Calculated properties

r²SCAN gives wurtzite AlN with Si on 6.25% of the cation sites and compensating vacancies on 2.08% of the cation sites ((0001) film at +3% biaxial strain, one quasi-random Al44Si3N48 cell, uniform polarization reversal through the layered hexagonal structure) (remark: the same calculation in r2SCAN+rVV10 missed its lab check; real films switch at far lower fields) a forward intrinsic coercive field (maximum-slope estimate from the switching path) of 24.2 MV/cm and an ideal coercive field from the steepest point of the switching energy profile, backward of 24.3 MV/cm.
LDA predicts that polar Pca2₁ Hf₀.₂₅Zr₀.₇₅O₂ containing Gd on 6.25% of cation sites together with compensating O-site vacancies on 1.56% of O sites (stress-free, one quasi-random Zr23Hf7Gd2O63 cell, uniform polarization reversal with oxygen crossing the cation planes, through Pbcm) (remark: the same calculation in r2SCAN+rVV10 missed its lab check; real films switch at far lower fields) has a forward intrinsic coercive field (maximum-slope estimate from the switching path) of 16.7 MV/cm and an ideal coercive field from the steepest point of the switching energy profile, backward of 15.9 MV/cm.
r2SCAN+rVV10 predicts that Pca21 Y:HfO₂ (12.5% Y on the cation sublattice, 3.12% compensating V_O on the O sublattice, dopants filling adjacent (001) cation planes in sequence) (stress-free, Hf28Y4O62 cell, uniform polarization reversal through the tetragonal structure) (remark: this method missed its lab check; a more distorted form of the stress-free polar phase is lower; real films switch at far lower fields) has a forward intrinsic coercive field (maximum-slope estimate from the switching path) of 10.5 MV/cm and an ideal coercive field from the steepest point of the switching energy profile, backward of 6.5 MV/cm.
LDA gives polar orthorhombic (Pca21) HfO2 with Sn on 6.25% of the cation sites ((001) film at -2% biaxial strain, one quasi-random Hf30Sn2O64 cell, uniform polarization reversal with oxygen crossing the cation planes, through Pbcm) (remark: the same calculation in r2SCAN+rVV10 missed its lab check; real films switch at far lower fields) a forward intrinsic coercive field (maximum-slope estimate from the switching path) of 22.6 MV/cm and an ideal coercive field from the steepest point of the switching energy profile, backward of 22.2 MV/cm.
r2SCAN+rVV10 predicts that polar Pca2₁ Hf₀.₂₅Zr₀.₇₅O₂ containing Al on 6.25% of cation sites together with compensating O-site vacancies on 1.56% of O sites (stress-free, one quasi-random Zr23Hf7Al2O63 cell, uniform polarization reversal with oxygen crossing the cation planes, through Pbcm) (remark: this method missed its lab check; real films switch at far lower fields) has a forward intrinsic coercive field (maximum-slope estimate from the switching path) of 16.7 MV/cm and an ideal coercive field from the steepest point of the switching energy profile, backward of 13.3 MV/cm.
PBEsol predicts that polar Pca2₁ Hf₀.₇₅Zr₀.₂₅O₂ containing Gd on 6.25% of cation sites together with compensating O-site vacancies on 1.56% of O sites (stress-free, one quasi-random Hf23Zr7Gd2O63 cell, uniform polarization reversal with the polar and spacer layers swapping roles) (remark: the same calculation in r2SCAN+rVV10 missed its lab check; real films switch at far lower fields) has a forward intrinsic coercive field (maximum-slope estimate from the switching path) of 11.9 MV/cm and an ideal coercive field from the steepest point of the switching energy profile, backward of 9.0 MV/cm.
r²SCAN predicts that ZrO₂:N,H in the polar Pca21 orthorhombic phase, 1.56% N and 1.56% H anion-site substitution (stress-free, Zr32O62NH cell, uniform polarization reversal with the polar and spacer layers swapping roles) (remark: the same calculation in r2SCAN+rVV10 missed its lab check; real films switch at far lower fields) has a forward intrinsic coercive field (maximum-slope estimate from the switching path) of 10.0 MV/cm and an ideal coercive field from the steepest point of the switching energy profile, backward of 7.9 MV/cm.
LDA predicts that wurtzite AlN with Li on 12.5% of the cation sites and P on 12.5% of the cation sites (stress-free, one quasi-random Al36Li6P6N48 cell, uniform polarization reversal through the layered hexagonal structure) (remark: the same calculation in r2SCAN+rVV10 missed its lab check; real films switch at far lower fields) has a forward intrinsic coercive field (maximum-slope estimate from the switching path) of 16.7 MV/cm and an ideal coercive field from the steepest point of the switching energy profile, backward of 26.4 MV/cm.
r2SCAN+rVV10 gives polar Pca2₁ ZrO₂ containing Er on 6.25% of cation sites together with compensating O-site vacancies on 1.56% of O sites ((001) film at -2% biaxial strain, one quasi-random Zr30Er2O63 cell, uniform polarization reversal through the tetragonal structure) (remark: this method missed its lab check; real films switch at far lower fields) a forward intrinsic coercive field (maximum-slope estimate from the switching path) of 7.8 MV/cm and an ideal coercive field from the steepest point of the switching energy profile, backward of 7.2 MV/cm.
r²SCAN gives polar orthorhombic (Pca21) Hf0.5Zr0.5O2 with C on 1.56% of the anion sites and compensating vacancies on 1.56% of the O sites (stress-free, one quasi-random Hf16Zr16CO62 cell, uniform polarization reversal through the tetragonal structure) (remark: the same calculation in r2SCAN+rVV10 missed its lab check; real films switch at far lower fields) a forward intrinsic coercive field (maximum-slope estimate from the switching path) of 10.3 MV/cm and an ideal coercive field from the steepest point of the switching energy profile, backward of 8.6 MV/cm.
LDA gives polar Pca2₁ ZrO₂ containing Sr on 6.25% of cation sites together with compensating O-site vacancies on 3.12% of O sites ((001) film at +2% biaxial strain, one quasi-random Zr30Sr2O62 cell, uniform polarization reversal with oxygen crossing the cation planes, through Pbcm) (remark: the same calculation in r2SCAN+rVV10 missed its lab check; real films switch at far lower fields) a forward intrinsic coercive field (maximum-slope estimate from the switching path) of 15.0 MV/cm and an ideal coercive field from the steepest point of the switching energy profile, backward of 15.0 MV/cm.
LDA predicts that Be-Ge co-doped wurtzite GaN with 16.7% Be and 16.7% Ge on the cation sites (stress-free, one quasi-random Ga32Be8Ge8N48 cell, uniform polarization reversal through the layered hexagonal structure) (remark: the same calculation in r2SCAN+rVV10 missed its lab check; real films switch at far lower fields) has a forward intrinsic coercive field (maximum-slope estimate from the switching path) of 38.1 MV/cm and an ideal coercive field from the steepest point of the switching energy profile, backward of 38.3 MV/cm.
r²SCAN predicts that polar Pca2₁ ZrO₂ containing Ga on 6.25% of cation sites together with compensating O-site vacancies on 1.56% of O sites ((111) film at -1% biaxial strain, one quasi-random Zr30Ga2O63 cell, uniform polarization reversal with the polar and spacer layers swapping roles) (remark: the same calculation in r2SCAN+rVV10 missed its lab check; the polar phase is strongly distorted; real films switch at far lower fields) has a forward intrinsic coercive field (maximum-slope estimate from the switching path) of 4.9 MV/cm and an ideal coercive field from the steepest point of the switching energy profile, backward of 2.1 MV/cm.
r²SCAN gives polar orthorhombic (Pca21) HfO2 with Mg on 3.12% of the cation sites and Mo on 3.12% of the cation sites (stress-free, one quasi-random Hf30MgMoO64 cell, uniform polarization reversal with the polar and spacer layers swapping roles) (remark: the same calculation in r2SCAN+rVV10 missed its lab check; another path to the same state is lower; real films switch at far lower fields) a forward intrinsic coercive field (maximum-slope estimate from the switching path) of 17.9 MV/cm and an ideal coercive field from the steepest point of the switching energy profile, backward of 17.6 MV/cm.
r²SCAN gives In-La co-doped wurtzite AlN with 12.5% In and 12.5% La on the cation sites (stress-free, one quasi-random Al36In6La6N48 cell, uniform polarization reversal through the layered hexagonal structure) (remark: the same calculation in r2SCAN+rVV10 missed its lab check; real films switch at far lower fields) a forward intrinsic coercive field (maximum-slope estimate from the switching path) of 32.6 MV/cm and an ideal coercive field from the steepest point of the switching energy profile, backward of 31.1 MV/cm.
r²SCAN gives polar orthorhombic (Pca21) HfO2 with La on 6.25% of the cation sites and compensating vacancies on 1.56% of the O sites ((111) film at -1% biaxial strain, one quasi-random Hf30La2O63 cell, uniform polarization reversal through the tetragonal structure) (remark: the same calculation in r2SCAN+rVV10 missed its lab check; the tetragonal structure is distorted; real films switch at far lower fields) a forward intrinsic coercive field (maximum-slope estimate from the switching path) of 10.7 MV/cm and an ideal coercive field from the steepest point of the switching energy profile, backward of 9.6 MV/cm.
r2SCAN+rVV10 gives polar orthorhombic (Pca21) HfO2 with Ce on 12.5% of the cation sites ((001) film at +2% biaxial strain, one quasi-random Hf28Ce4O64 cell, uniform polarization reversal with oxygen crossing the cation planes, through Pbcm) (remark: this method missed its lab check; real films switch at far lower fields) a forward intrinsic coercive field (maximum-slope estimate from the switching path) of 15.4 MV/cm and an ideal coercive field from the steepest point of the switching energy profile, backward of 15.3 MV/cm.
LDA predicts that polar Pca2₁ Hf₀.₅Zr₀.₅O₂ containing Tm on 6.25% of cation sites together with compensating O-site vacancies on 1.56% of O sites (stress-free, one quasi-random Hf15Zr15Tm2O63 cell, uniform polarization reversal through the tetragonal structure) (remark: the same calculation in r2SCAN+rVV10 missed its lab check; real films switch at far lower fields) has a forward intrinsic coercive field (maximum-slope estimate from the switching path) of 9.7 MV/cm and an ideal coercive field from the steepest point of the switching energy profile, backward of 8.6 MV/cm.
PBEsol gives Li-Hf co-doped wurtzite AlN with 12.5% Li and 25% Hf on the cation sites (stress-free, one quasi-random Al30Hf12Li6N48 cell, uniform polarization reversal through the layered hexagonal structure) (remark: the same calculation in r2SCAN+rVV10 missed its lab check; real films switch at far lower fields) a forward intrinsic coercive field (maximum-slope estimate from the switching path) of 3.0 MV/cm and an ideal coercive field from the steepest point of the switching energy profile, backward of 4.4 MV/cm.
r2SCAN+rVV10 gives Ca-Hf co-doped wurtzite Al₀.₇₅Sc₀.₂₅N with 8.33% Ca and 8.33% Hf on the cation sites (stress-free, one quasi-random Al28Sc12Hf4Ca4N48 cell, uniform polarization reversal through the layered hexagonal structure) (remark: this method missed its lab check; real films switch at far lower fields) a forward intrinsic coercive field (maximum-slope estimate from the switching path) of 11.6 MV/cm and an ideal coercive field from the steepest point of the switching energy profile, backward of 10.6 MV/cm.
LDA predicts that polar Pca2₁ HfO₂ containing Y on 6.25% of cation sites together with compensating O-site vacancies on 1.56% of O sites ((111) film at -1% biaxial strain, one quasi-random Hf30Y2O63 cell, uniform polarization reversal with oxygen crossing the cation planes, through Pbcm) (remark: the same calculation in r2SCAN+rVV10 missed its lab check; real films switch at far lower fields) has a forward intrinsic coercive field (maximum-slope estimate from the switching path) of 19.2 MV/cm and an ideal coercive field from the steepest point of the switching energy profile, backward of 18.3 MV/cm.
r²SCAN gives polar orthorhombic (Pca21) ZrO2 with Sr on 6.25% of the cation sites and Ta on 12.5% of the cation sites (stress-free, one quasi-random Zr26Ta4Sr2O64 cell, uniform polarization reversal with the polar and spacer layers swapping roles) (remark: the same calculation in r2SCAN+rVV10 missed its lab check; another path to the same state is lower; real films switch at far lower fields) a forward intrinsic coercive field (maximum-slope estimate from the switching path) of 5.3 MV/cm and an ideal coercive field from the steepest point of the switching energy profile, backward of 6.2 MV/cm.
r2SCAN+rVV10 predicts that Mg-Si co-doped wurtzite AlN with 8.33% Mg and 8.33% Si on the cation sites ((0001) film at -3% biaxial strain, one quasi-random Al40Mg4Si4N48 cell, uniform polarization reversal through the layered hexagonal structure) (remark: this method missed its lab check; real films switch at far lower fields) has a forward intrinsic coercive field (maximum-slope estimate from the switching path) of 53.1 MV/cm and an ideal coercive field from the steepest point of the switching energy profile, backward of 51.8 MV/cm.
LDA predicts that Mg-Hf co-doped wurtzite AlN with 16.7% Mg and 16.7% Hf on the cation sites ((0001) film at 0% biaxial strain, one quasi-random Al32Mg8Hf8N48 cell, uniform polarization reversal through the layered hexagonal structure) (remark: the same calculation in r2SCAN+rVV10 missed its lab check; real films switch at far lower fields) has a forward intrinsic coercive field (maximum-slope estimate from the switching path) of 21.8 MV/cm and an ideal coercive field from the steepest point of the switching energy profile, backward of 21.3 MV/cm.
PBEsol predicts that Sr-Sn co-doped wurtzite GaN with 12.5% Sr and 12.5% Sn on the cation sites (stress-free, one quasi-random Ga36Sr6Sn6N48 cell, uniform polarization reversal through the layered hexagonal structure) (remark: the same calculation in r2SCAN+rVV10 missed its lab check; real films switch at far lower fields) has a forward intrinsic coercive field (maximum-slope estimate from the switching path) of 34.3 MV/cm and an ideal coercive field from the steepest point of the switching energy profile, backward of 32.1 MV/cm.
r2SCAN+rVV10 predicts that polar Pca2₁ ZrO₂ containing La on 6.25% of cation sites together with compensating O-site vacancies on 1.56% of O sites ((001) film at +1% biaxial strain, one quasi-random Zr30La2O63 cell, uniform polarization reversal through the tetragonal structure) (remark: this method missed its lab check; the tetragonal structure is distorted; real films switch at far lower fields) has a forward intrinsic coercive field (maximum-slope estimate from the switching path) of 11.4 MV/cm and an ideal coercive field from the steepest point of the switching energy profile, backward of 6.2 MV/cm.
r2SCAN+rVV10 predicts that polar Pca2₁ Hf₀.₅Zr₀.₅O₂ containing Zn on 3.12% of cation sites together with compensating O-site vacancies on 1.56% of O sites ((111) film at +2% biaxial strain, one quasi-random Zr16Hf15ZnO63 cell, uniform polarization reversal with oxygen crossing the cation planes, through Pbcm) (remark: this method missed its lab check; real films switch at far lower fields) has a forward intrinsic coercive field (maximum-slope estimate from the switching path) of 16.3 MV/cm and an ideal coercive field from the steepest point of the switching energy profile, backward of 15.5 MV/cm.
LDA gives polar Pca2₁ Hf₀.₅Zr₀.₅O₂ containing Sr on 6.25% of cation sites together with compensating O-site vacancies on 3.12% of O sites ((001) film at 0% biaxial strain, one quasi-random Hf15Zr15Sr2O62 cell, uniform polarization reversal with oxygen crossing the cation planes, through Pbcm) (remark: the same calculation in r2SCAN+rVV10 missed its lab check; real films switch at far lower fields) a forward intrinsic coercive field (maximum-slope estimate from the switching path) of 17.8 MV/cm and an ideal coercive field from the steepest point of the switching energy profile, backward of 18.2 MV/cm.
PBEsol predicts that polar orthorhombic (Pca21) HfO₂ with Al on 6.25% of the cation sites and H on 3.12% of the anion sites (stress-free, one quasi-random Hf30Al2O62H2 cell, uniform polarization reversal through the tetragonal structure) (remark: the same calculation in r2SCAN+rVV10 missed its lab check; the tetragonal structure is distorted; real films switch at far lower fields) has a forward intrinsic coercive field (maximum-slope estimate from the switching path) of 16.3 MV/cm and an ideal coercive field from the steepest point of the switching energy profile, backward of 11.5 MV/cm.
r²SCAN gives polar Pca2₁ Hf₀.₅Zr₀.₅O₂ containing Mg on 6.25% of cation sites together with compensating O-site vacancies on 3.12% of O sites ((111) film at 0% biaxial strain, one quasi-random Hf15Zr15Mg2O62 cell, uniform polarization reversal with the polar and spacer layers swapping roles) (remark: the same calculation in r2SCAN+rVV10 missed its lab check; real films switch at far lower fields) a forward intrinsic coercive field (maximum-slope estimate from the switching path) of 9.6 MV/cm and an ideal coercive field from the steepest point of the switching energy profile, backward of 4.8 MV/cm.
r²SCAN predicts that polar orthorhombic (Pca21) HfO2 with Sc on 6.25% of the cation sites and compensating vacancies on 1.56% of the O sites ((111) film at -3% biaxial strain, one quasi-random Hf30Sc2O63 cell, uniform polarization reversal through the tetragonal structure) (remark: the same calculation in r2SCAN+rVV10 missed its lab check; real films switch at far lower fields) has a forward intrinsic coercive field (maximum-slope estimate from the switching path) of 10.3 MV/cm and an ideal coercive field from the steepest point of the switching energy profile, backward of 12.3 MV/cm.
r2SCAN+rVV10 predicts that polar orthorhombic (Pca21) Hf0.5Zr0.5O2 with Mg on 3.12% of the cation sites and compensating vacancies on 1.56% of the O sites ((001) film at +1% biaxial strain, one quasi-random Zr16Hf15MgO63 cell, uniform polarization reversal with oxygen crossing the cation planes, through Pbcm) (remark: this method missed its lab check; real films switch at far lower fields) has a forward intrinsic coercive field (maximum-slope estimate from the switching path) of 15.5 MV/cm and an ideal coercive field from the steepest point of the switching energy profile, backward of 15.5 MV/cm.